According to optB86b-vdW, Rh<sub>Au</sub> in Au<sub>3</sub>Cu [Pm-3m] (1 out of 24) has a density of states N(E) averaged over approximately E<sub>F</sub> ± 0.4 eV of 0.303 states/eV per atom.

According to rVV10, a sheet of HfSnPtSe<sub>6</sub> [R3] (3-layer) has an average electron effective mass of 1.54 m_e.